First-principles data

| formula | space group | theory | result |
|---|---|---|---|
| Ca4MnFe3O10 | P21/c, No. 14 | DFT (r2SCAN) | ⟨μ_spin(Mn)⟩ including induced moments 3.72 Bohr magnetons |
| Na2CdIrCl8 | P2/m, No. 10 | r2SCAN+rVV10 | ⟨μ_spin(Ir)⟩ including induced moments 1 Bohr magnetons |